DFT results

With B2GP-PLYP-D3(BJ)//ωB97X-D3(BJ), we obtain for e + Si(SiCl<sub>3</sub>)Cl<sub>2</sub> → SiCl<sub>3</sub> + SiCl<sub>2</sub>+ + 2e (dissociative ionization, gas phase) (remark: not checked against measurements) a thermochemical threshold energy at 0 K of 11.11 eV.

Calculations on the gas-phase dissociative ionization e⁻ + SnMe3(OH) → SnMe2(OH) + CH3⁺ + 2 e⁻ with PBE0-D3(BJ)//ωB97X-D3(BJ) (remark: not checked against measurements) yield a thermochemical threshold energy at 0 K of 12.82 eV.